Compound; Symmetry; Theory; Result
CNNb2Ta2; Pm; BLYP; density of states within about 0.2 eV of the Fermi level 0.435 states/eV per atom
Ge2HgSn2Te5; Imm2; r²SCAN+SOC; density of states within about 0.2 eV of the Fermi level 0.281 states/eV per atom
intermetallic CuZnBi; Cmcm; r²SCAN+rVV10; density of states within about 0.2 eV of the Fermi level 0.261 states/eV per atom
intermetallic Au2AgZn; P4mm; DFT (PBEsol); "density of states within about 0.2 eV of the Fermi level 0.265 states/eV per atom; mean Fermi velocity 11.47 10⁵ m/s; elastic constant C11 151.4 GPa; elastic constant C12 133.0 GPa; elastic constant C13 143.1 GPa; elastic constant C33 139.3 GPa"